Computed values

Hf4SnS7Se3 [P3m1, no. 156] / rev-vdW-DF2 / hole mass (harmonic mean over directions): 0.310 m_e
CdBH5 [C2/c, no. 15], (001)-plane biaxial strain: -1.5% / r²SCAN / hole mass (harmonic mean over directions): 0.899 m_e
TlZnSbBr6 [P312, no. 149], lattice fixed to that of TlCdSbBr6 / LDA / hole mass (harmonic mean over directions): 3.082 m_e
Lu6O6SeS2 [P-31m, no. 162] / r²SCAN-L / hole mass (harmonic mean over directions): 0.850 m_e
Al4ZrTi2O12 [R-3, no. 148], [11-20] axis strained uniaxially by +1.5% / r²SCAN / hole mass (harmonic mean over directions): 1.381 m_e / energy relative to the unstrained cell: 2.067 meV/atom / uniaxial stress, positive in tension: 4.733 GPa
monoclinic ScOF, (001)-plane biaxial strain: -1% / r²SCAN (remark: doubtful) / hole mass (harmonic mean over directions): 1.914 m_e
NaGaSe2 [Ibam, no. 72] / LDA / hole mass (harmonic mean over directions): 0.574 m_e
C10H7F2N3O [P-1], at 1.5 GPa / HSE06+D3 (remark: doubtful) / hole mass (harmonic mean over directions): 1.952 m_e